First-principles data

MACE-MPA-0 (machine-learned potential) gives rhombohedral CoNi<sub>3</sub> (R-3m) a polycrystalline shear modulus in the Voigt-Reuss-Hill approximation of 108.1 GPa, a Hill-averaged Young's modulus of 278.9 GPa, an elastic constant C<sub>11</sub> of 316.7 GPa, an elastic constant C<sub>12</sub> of 174.0 GPa, an elastic constant C<sub>44</sub> of 142.7 GPa and a VRH Poisson's ratio of 0.290.
MACE-MPA-0 (machine-learned potential) predicts that trigonal Pd<sub>2</sub>Ni<sub>2</sub>AgIn<sub>5</sub> (P3m1) has a polycrystalline shear modulus in the Voigt-Reuss-Hill approximation of 33.57 GPa, a Hill-averaged Young's modulus of 88.91 GPa, an elastic constant C<sub>11</sub> of 124.2 GPa, an elastic constant C<sub>12</sub> of 69.83 GPa, an elastic constant C<sub>13</sub> of 51.74 GPa and an elastic constant C<sub>33</sub> of 164.8 GPa.